Simulation summary

Task: estimate the vdW-DF-C09 result for GeBiSbTe4 [R3m].
Answer: effective mass of electrons 0.10 m0

Task: estimate the PBE result for a B atom occupying a Ge lattice site (BGe) (site 1 of 3) in monoclinic ordered Ge1.5Si1.5N4 [Cc] (substitution level 1/6).
Answer: theoretical largest gap near E_F 3.357 eV and theoretical HOMO-LUMO gap 0.000 eV

Task: estimate the PBE result for the (100) face of monoclinic Ni2Au [C2/m] (d_slab = 6.5 Å).
Answer: magnetic moment per atom 0.41 μ_B/atom

Q: What does PBEsol give for the (311) face of fluorite-type CoSi2 (d_slab = 9.6 Å)?
A: The theoretical E_g is 0.00 eV.